Simulation summary

formula & symmetry & method & remark & result \\
\hline
TiCrGe & P-62m & r²SCAN & - & largest atomic moment 2.46 μB; magnetisation 0.45 T; size of the spin polarisation at Fermi level 6 %; lead of parallel spins over the best other order 146 meV per magnetic atom \\
monoclinic As₂CoO₇Sr & P2₁/c & r2SCAN+U & the magnetic order is undecided & largest atomic moment 2.57 μB; magnetisation 0.00 T; lead of parallel spins over the best other order -1 meV per magnetic atom \\